Computed values

vdW-DF2 run on ScHfPd6 (space group P4/mmm) finished: density of states within about 0.4 eV of the Fermi level = 0.306 states/eV per atom
r²SCAN run on Sn5Ge3Si4 (space group P1), neutral germanium vacancy defect (Vac_Ge) (next to 2 Si and 2 Sn), 24 atoms per supercell finished: mean outward shift of the defect site's first shell of neighbours = -0.510 Å, largest shift of a host atom = 2.093 Å
r²SCAN run on In2PSb (space group Cm) finished: volume = 30 Å³/atom
PBEsol run on SrCa2Zn2Si2 (space group R-3m), (11-20) surface, 10.4 Å film finished: density of states within about 0.2 eV of the Fermi level = 0.628 states/eV per atom
HSE06 run on Ca5Mg4Y (space group P4/mmm), (110) slab, 10.9 Å thick film (remark: doubtful: it includes the strain energy of another functional's geometry) finished: surface energy = 0.6 J/m2
PBEsol run on ZnHfN2 (space group I-42d), nitrogen-site sulfur (S_N), 1/16 substitution finished: substitution energy = 1.2 eV
HSE06 run on KLaSSe (space group R3m), (11-20) slab, 10.8 Å thick film finished: mean distance to the nearest neighbour = 2.926 Å, distance between the film's outermost nuclei = 8.867 Å, shortest distance between two atoms = 2.740 Å
MACE-MPA-0 (machine-learned potential) run on Zr2Pt2S3Se5 (space group Pm) (remark: doubtful: it includes the strain energy of another functional's geometry) finished: formation energy = -0.9 eV/atom
r2SCAN+rVV10 run on TaFe4Al3 (space group P4/mmm) finished: density of states within about 0.4 eV of the Fermi level = 0.655 states/eV per atom, spin polarisation near the Fermi level = -21.71 %, largest spin moment on one atom = 2.048 μB
r2SCAN+D3(BJ)-ATM run on RbCaCO3F (space group P-6m2) (remark: doubtful) finished: hole mass (harmonic mean over directions) = 1.590 m_e
r2SCAN+D3(BJ) run on VS2N3Cl2 (space group P-1), neutral N vacancy (next to 2 S), 32-atom cell finished: net spin moment of the cell = 1 μB, largest spin moment on one atom = 0.731 μB
r²SCAN run on Ti2ZnN, thin (10-10)-oriented layer, thickness ≈ 13 Å, Cr substituted for the outermost Ti finished: density of states within about 0.2 eV of the Fermi level = 0.557 states/eV per atom, spin polarisation near the Fermi level = 20.95 %, largest spin moment on one atom = 2.969 μB
HSE06 run on Ca7Pd2Au2 (space group Imm2), (010) surface, 15.2 Å film (remark: doubtful: it includes the strain energy of another functional's geometry) finished: surface energy = 0.7 J/m2
v2-sregTM run on Ta4Co5, thin (100)-oriented layer, ~12 Å slab cut parallel to the {110} planes of the cubic parent structure finished: density of states within about 0.2 eV of the Fermi level = 0.974 states/eV per atom
PBEsol run on BaCa2As2O8 (space group R-3), neutral Ca vacancy, 26-atom cell, from the pure elements finished: formation energy = 10.2 eV
HSE06 run on ZrPtIn5 (space group P4/mmm), indium-site silver (Ag_In) (11-fold site), 1/20 substitution finished: density of states within about 0.4 eV of the Fermi level = 0.335 states/eV per atom
HSE06 run on Ag2ZrCl6 (space group R-3) finished: volume = 27 Å³/atom
HSE06 run on Rb2TeO2F4 (space group I4/m), rubidium-site strontium (Sr_Rb), 1/8 substitution (remark: doubtful: it includes the strain energy of another functional's geometry) finished: substitution energy = -0.7 eV
HSE12 run on Sr2PdAg3Sb4 (space group P-4m2) finished: density of states within about 0.4 eV of the Fermi level = 0.273 states/eV per atom
r²SCAN run on La2Ag3Zn4In (space group P-4m2) finished: density of states within about 0.4 eV of the Fermi level = 0.651 states/eV per atom
rMS-RPBEl run on Ti2Co3NiAl10 (space group Amm2) finished: density of states within about 0.4 eV of the Fermi level = 0.423 states/eV per atom
r²SCAN run on FeCo4, thin (0001)-oriented layer, film thickness ~8 Å, {111}-oriented with respect to the parent cubic axes, Ni in place of the outermost Co finished: magnetic moment = 1.8 μB/atom
HSE06 run on TiPdGe (space group P-62m) finished: density of states within about 0.4 eV of the Fermi level = 0.371 states/eV per atom
PBEsol run on TaCo8 (space group I4/mmm) finished: bulk modulus = 242 GPa
PBEsol run on CuIn2Se3Cl (space group Cm), (010) slab, 6.1 Å thick film finished: surface energy = 0.5 J/m2
r²SCAN run on PdNb2S2Se4 (space group C2/m) finished: density of states within about 0.4 eV of the Fermi level = 0.170 states/eV per atom
PET-OMAD-S+D3(BJ) (machine-learned potential) run on InGaAl8P8Sb2 (space group C2) finished: longitudinal speed of sound in a polycrystal = 6.041 km/s, transverse speed of sound in a polycrystal = 3.190 km/s, elastic Debye temperature = 380.4 K
HSE06 run on HfNb11 (space group Cmmm), (010) surface, 13.9 Å film finished: work function = 4.7 eV
LDA run on Ta2NbMoTe8 (space group Imm2) (remark: doubtful: it includes the strain energy of another functional's geometry) finished: formation energy = -0.3 eV/atom
r²SCAN run on MnCr2TeO8 (space group Cmmm) (remark: not the ground state) finished: lattice constant a = 6.299 Å, lattice constant b = 6.452 Å, lattice constant c = 5.993 Å, density = 5.652 g/cm³, mean distance to the nearest neighbour = 1.914 Å, shortest distance between two atoms = 1.890 Å
r²SCAN run on In8Sn (space group I4/mmm), (110) slab, 20.4 Å thick film finished: theoretical band gap = 0.0 eV
MACE-MPA-0 (machine-learned potential) run on IrIn2BiO8 (space group Cmmm), (010) slab, 3.5 Å thick film (remark: not the ground state) finished: surface energy = 0.5 J/m2